Simulation summary

clean tungsten (110) surface, AlCl3 adsorbed on a full inhibitor layer of (dimethylamino)trimethylsilane (bound by SiMe3(NMe2) → SiC5H14N* + ½ H2; 2.0 per nm²), less one molecule per cell,, surface cell area 1.48 nm² | r²SCAN+rVV10 (remark: not checked against measurements) | molecular adsorption energy (negative if bound): -3.12 eV
amorphous SiO2 surface with an OH density of 4.1 nm⁻², bis(ethylcyclopentadienyl)ruthenium adsorbed on a full inhibitor layer of bis(dimethylamino)dimethylsilane (bound by SiMe2(NMe2)2 + H* → SiC4H12N* + C2H7N; 2.1 per nm²), surface cell area 1.45 nm² | HSE06-D3(BJ)//r²SCAN+rVV10 (remark: not checked against measurements; one patch of a glass that a learned potential made; the slab has a lower form) | molecular adsorption energy (negative if bound): -0.86 eV